Computed values

[DFT (PBE)] TiAl4 (R-3m), (11-20) surface plane, 5.9 Å slab: average nearest-neighbor distance = 2.737 Å, slab thickness d between the centres of the outermost atoms = 4.229 Å, closest atom–atom distance = 2.721 Å
[hybrid DFT (HSE06)] H2FeO2 (P-3m1), atomically thin sheet, 3L: conduction band minimum below the vacuum level = 0.92 eV